Simulation summary

At the r²SCAN+rVV10 level, Ta₃Se₇ (#147) shows a magnetic moment per atom of 0.00 Bohr magnetons per atom.
At the r²SCAN+rVV10 level, Na₃InTe₂ (#224) shows a magnetic moment per atom of 0.00 Bohr magnetons per atom.
According to r²SCAN, LiTaAl₂ (#123) has a formation enthalpy of -0.19 eV atom⁻¹.
At the HSE06 level, La₂MgGeO₆ (#148) shows a magnetic moment per atom of 0.00 Bohr magnetons per atom.
According to SCAN, Sc₂Ru₅RhAl₄ (#164) has a density of 7.92 g/cc and a DOS(EF) of 0.79 per eV per atom.
According to r²SCAN, Ir₂Au₂Be₃ (#139) has a magnetic moment per atom of 0.00 Bohr magnetons per atom.
At the r²SCAN level, a Ni₅Al₆(112) slab (#71) (treated as non-magnetic) shows a workfunction of 4.48 eV.
According to r²SCAN, Bi2ZnO6 (P42/mnm) has a formation enthalpy of -1.05 eV atom⁻¹.
According to HSE06, SrB2Se4 (Cccm) has a computed smallest direct gap of 2.59 eV and a computed band gap in the presence of spin-orbit coupling of 2.51 eV.
At the r²SCAN level, Zr₂SnO₅ (#14) shows a formation enthalpy of -3.13 eV atom⁻¹.
At the HSE06 level, Ba₂AcAlO₅ (#140) shows an atomic volume of 15.9 Å³ per atom.
At the HSE06 level, Yb₃Cd₂As₂Se₂ (#166) shows a computed E_gap of 1.23 eV.